| crystal | symmetry | functional | result |
|---|---|---|---|
| monoclinic LiEuBO3 | C2/m, no. 12 | r2SCAN | principal component of the electric field gradient at the europium site 17.4 ×10²¹ V/m²; asymmetry parameter η of the Eu EFG tensor 0.39; magnitude of CQ(Eu) 381 MHz; highest zero-field quadrupole resonance frequency of the Eu nuclei 111 MHz; principal component of the electric field gradient at the boron site 2.52 ×10²¹ V/m²; asymmetry parameter η of the B EFG tensor 0.01 |
| orthorhombic NaCuHfTe2S | Cmcm, no. 63 | r2SCAN | average Bader charge of Na 0.88 e; average Bader charge of Cu 0.31 e; average Bader charge of Hf 1.96 e; average Bader charge of Te -0.97 e; average Bader charge of S -1.21 e |
| tetragonal V2WAl | P4/mmm, no. 123 | r2SCAN | interband ε2 at 3 eV 18; interband ε2 at 5 eV 13 |
| trigonal Rb3Lu(BO3)2 | P-3m1, no. 164 | r2SCAN | magnitude of CQ(B) 2.61 MHz; highest zero-field quadrupole resonance frequency of the B nuclei 1.30 MHz; principal component of the electric field gradient at the oxygen site -7.15 ×10²¹ V/m²; asymmetry parameter η of the O EFG tensor 0.64; magnitude of CQ(O) 4.43 MHz; highest zero-field quadrupole resonance frequency of the O nuclei 1.24 MHz |
| cuspidine-type Sr4Si2O7F2 | - | r2SCAN | effective mass of holes at an angle of 15° to [10−1] 16 mₑ; effective mass of holes at an angle of 6° to [101] 30 mₑ; m*h,b 30 mₑ |
| tetragonal SrFeRuGe2 | I-4m2, no. 119 | r2SCAN | magnitude of CQ(Ge) 34.8 MHz; highest zero-field quadrupole resonance frequency of the Ge nuclei 5.76 MHz |
| tetragonal Er2Pd2Pb | P4/mbm, no. 127 | r2SCAN | real part ε1 of the complex permittivity for 633 nm light -0.61; absorptive part ε2 of the complex permittivity for 633 nm light 18 |
| trigonal Mg2RuGa6 | P-3m1, no. 164 | r2SCAN | bare conduction-electron plasma energy Ep 4.13 eV; lowest principal unscreened plasma frequency 3.92 eV; ħω of the lowest plasmon 14.72 eV; plasmonic quality factor −ε1/ε2 at 633 nm 0.06; solar absorptance αs (opaque) 37 %; daylight transmittance of a 10 nm film 18 % |